CaScIO6 (space group P-31c, #163); r2SCAN; m_e* 0.94 m₀